1. CuRh (Pmmn): r2SCAN meta-GGA theoretical E$_{gap}$ 0.00 eV